Calculated properties

When gaseous InH(OMe) (name: hydrido(methoxo)indium) is calculated with binary-encounter-Bethe (BEB) theory on G0W0 levels//ωB97X-D3(BJ) (remark: this method missed its lab check), the maximum total electron-impact ionization cross section is 10.1 Å².

When gaseous GaH2(hmds) (name: (bis(trimethylsilyl)amido)dihydridogallium) is calculated with binary-encounter-Bethe (BEB) theory on Hartree-Fock orbitals with an ωB97M-V threshold (remark: this method missed its lab check), the maximum total electron-impact ionization cross section is 28.7 Å².

We ran binary-encounter-Bethe (BEB) theory on G0W0 levels//ωB97X-D3(BJ) on gaseous SiCl(NCO) (name: chloro(isocyanato)silicon) (remark: this method missed its lab check) and found that its maximum total electron-impact ionization cross section is 11.0 Å².

We ran binary-encounter-Bethe (BEB) theory on G0W0 levels//ωB97X-D3(BJ) on gaseous Al(OAc)2 (name: bis(acetato)aluminium) (remark: this method missed its lab check) and found that its maximum total electron-impact ionization cross section is 18.0 Å².